r2SCAN+rVV10 gives C22H10Br2F4 (P-1) an average Bader volume of C of 10.0 Å^3, an average Bader volume of H of 6.7 Å^3, an average Bader volume of Br of 34.0 Å^3 and an average Bader volume of F of 15.9 Å^3. r²SCAN gives YF3 (P63/m) an average Bader volume of Y of 11.5 Å^3 and an average Bader volume of F of 13.3 Å^3. r²SCAN predicts that W2OsB2 (Pnnm) has an average Bader volume of W of 12.5 Å^3, an average Bader volume of Os of 15.9 Å^3 and an average Bader volume of B of 7.5 Å^3. r²SCAN predicts that V3Ru4Ga (Pmmm) has an average Bader volume of V of 9.2 Å^3, an average Bader volume of Ru of 17.1 Å^3 and an average Bader volume of Ga of 11.2 Å^3. r²SCAN predicts that Sr6GeO8 (Fm-3m) has an average Bader volume of Sr of 17.5 Å^3, an average Bader volume of Ge of 7.1 Å^3 and an average Bader volume of O of 16.9 Å^3. r²SCAN predicts that Y2Co3Ge5 (Ibam) has an average Bader volume of Y of 14.8 Å^3, an average Bader volume of Co of 14.0 Å^3 and an average Bader volume of Ge of 17.8 Å^3. r2SCAN+rVV10 predicts that Rb3ScCr2Se6 (C2/m) has an average Bader volume of Rb of 26.4 Å^3, an average Bader volume of Sc of 10.8 Å^3, an average Bader volume of Cr of 11.2 Å^3 and an average Bader volume of Se of 31.8 Å^3. r²SCAN gives Chevrel-phase DyMo6Se8 an average Bader volume of Dy of 17.3 Å^3, an average Bader volume of Mo of 14.2 Å^3 and an average Bader volume of Se of 25.7 Å^3. r2SCAN+U+rVV10 gives ordered Hf0.5Ti0.5I3 (C2/m) an average Bader volume of Hf of 14.0 Å^3, an average Bader volume of Ti of 12.8 Å^3 and an average Bader volume of I of 46.2 Å^3. r2SCAN+rVV10 predicts that CsLiCl2 (C2/c) has an average Bader volume of Cs of 38.5 Å^3, an average Bader volume of Li of 3.4 Å^3 and an average Bader volume of Cl of 36.6 Å^3. r²SCAN predicts that SrPd2Sn3 (C2/m) has an average Bader volume of Sr of 19.9 Å^3, an average Bader volume of Pd of 23.6 Å^3 and an average Bader volume of Sn of 24.7 Å^3. r²SCAN predicts that In15Sn4Bi (P4/mmm) has an average Bader volume of In of 26.0 Å^3, an average Bader volume of Sn of 28.9 Å^3 and an average Bader volume of Bi of 32.4 Å^3. r²SCAN gives LaMn2Si (R3m) an average Bader volume of La of 24.4 Å^3, an average Bader volume of Mn of 17.5 Å^3 and an average Bader volume of Si of 23.6 Å^3. r2SCAN+U+rVV10 predicts that (VO)2(SeO3)2·5H2O (C2/c) has an average Bader volume of V of 7.2 Å^3, an average Bader volume of H of 1.7 Å^3, an average Bader volume of Se of 14.3 Å^3 and an average Bader volume of O of 15.8 Å^3. r²SCAN gives Np2Rh2In (P4/mbm) an average Bader volume of Np of 20.8 Å^3, an average Bader volume of Rh of 21.2 Å^3 and an average Bader volume of In of 23.2 Å^3. r2SCAN+rVV10 gives LaBi (Fm-3m) an average Bader volume of La of 25.2 Å^3 and an average Bader volume of Bi of 47.5 Å^3.